{"compound": "OF₂", "space_group": "Pnma", "method": "vdW-DF-cx", "formation energy [eV/atom]": -0.14}
{"compound": "Cs₂NaLaBr₂Cl₄", "space_group": "P4/mmm", "system": "P4/mmm order with 33% unlike pairs", "method": "PBEsol", "volume per atom [A^3/atom]": 35.9}
{"compound": "C₆H₉AlF₃NO", "space_group": "P2₁/c", "method": "rVV10", "formation energy [eV/atom]": -0.87}
{"compound": "Cr2B", "space_group": "I4/mcm", "system": "at 4.5 GPa", "method": "PBEsol", "DOS near E_F (about ±0.2 eV) [states/eV per atom]": 0.847}